DFT results

| Crystal | Case | Method | Remark | Shortest Si-N bond length between adsorbate and surface [Å] | Shortest H···Cl hydrogen-bond distance (surface N-H donor) [Å] | Maximum change in Si–Cl bond length upon adsorption [Å] | Maximum change in Si–H bond length upon adsorption [Å] |
|---|---|---|---|---|---|---|---|
| SiH2Cl2 on AlN(10-10) with NH2 on all top Al sites and H on all top N sites, one per site | associative (non-dissociative) adsorption at 1.08 nm⁻² | r2SCAN+rVV10 | partly dissociated, with a bond stretched by over 18% | 1.92 | 2.30 | 0.396 | -0.005 |